Calculated properties

r²SCAN run on niobium cobalt silicide (Nb3Co2Si) (space group Fd-3m) finished: highest magnetic moment on any atom = 1.22 μB, magnetization = 0.32 T, magnitude of the spin polarization at the Fermi level = 22 %, lowest energy among non-FM spin configurations, referenced to FM = 10 meV per magnetic atom
r²SCAN run on PbMg8Hg7Zn16S32 (space group P-42m), (101) surface finished: E_surf = 0.4 J/m^2
r2SCAN+rVV10 run on intermetallic Y2InAl2 (space group P4/mbm) finished: V/N = 24 Å³ per atom
r2SCAN+rVV10 run on FO4Sb3 (space group P2/c) finished: V/N = 16 Å³ per atom
r2SCAN+rVV10 run on AsRhS (space group P2_13) finished: E_f = -0.8 eV atom⁻¹
r2SCAN+rVV10 run on chalcopyrite In0.5Ga0.5As finished: magnetic moment = 0.0 Bohr magnetons per atom
r2SCAN+rVV10 run on K2ZnO2 (space group Ibam), (010) surface finished: depth of the conduction band minimum below the vacuum level in semilocal DFT = 0.03 eV, semilocal IP = 2.73 eV
r2SCAN+rVV10 run on intermetallic Ta8Zn (space group I4/mmm) finished: magnetic moment = 0.0 Bohr magnetons per atom